Simulation summary

Calculations on the (102) face of LiCaP (Pnma) with r2SCAN+U yield a surface energy σ of 0.91 J/m^2.
With DFT-PBEsol, we obtain for the (111) face of ZrMo7 (P4/mmm) a surface energy σ of 3.16 J/m^2.
With DFT-r2SCAN, we obtain for the (010) face of Gd3Si2O8Br (Ima2) a surface energy σ of 1.03 J/m^2.
With DFT-r2SCAN, we obtain for the (10-10) face of MnBe2 (P63/mmc) a surface energy σ of 2.71 J/m^2.